First-principles data

With HSE06 at r2SCAN's lattice, we obtain for the nitrogen-carbon pair (N_O–C_O) in o-hafnium oxide (Pca21, no. 29) (charge -1, at a 4-fold site of O, C1 symmetry) a C–N bond length at the defect of 1.607 Å.